* a-InGaZnO4 obtained at a quenching rate of 3 K ps⁻¹, In atom (neighbours O at 2.01, 2.03, 2.17 and 2.54 Å; H at 1.82 Å; nearest metal Ga at 2.97 Å; 1.62 Å from the defect) at an O vacancy holding one H (charge 0; as H on metal; the missing O was bonded to 2 In, 1 Ga and 1 Zn; nearest metals In at 1.6 Å, Ga at 2.3 Å, Zn at 2.3 Å, In at 2.4 Å and Ga at 3.4 Å): r²SCAN (remark: a learned potential made the glass; it may ionize in a larger cell; this form is never the stable one in HSE06) s contribution to the local spin moment in the PAW sphere -0.002 electrons, l = 1 projected spin population in the atom's PAW augmentation sphere 0.001 electrons, d-orbital spin population in the atom's PAW sphere 0.008 electrons